HSE06 on r2SCAN geometries predicts that manganese-doped 4H-SiC (P6_3mc) containing 1.3×10²¹ cm⁻³ of substitutional Mn_Si (2.78% of that sublattice) (periodically repeated neutral dopants, k site coordinated by 4 C, r2SCAN lattice constants of the pristine host, site symmetry 3m, no SOC) (remark: not checked against measurements; another form is close in energy, and other methods may prefer it) has a band center of the lowest minority-spin Mn d-derived CB state above the valence-band maximum of 4.04 eV, an E_min(Mn d, minority spin, CB) − E_VBM of 3.71 eV, a maximum energy of the lowest minority-spin Mn d-like conduction-band resonance above E_VBM of 4.34 eV, a filling of the lowest minority-spin manganese d level in the conduction band of 0.0 % and a Mn character of the lowest minority spin Mn d-derived conduction-band level of 66 %.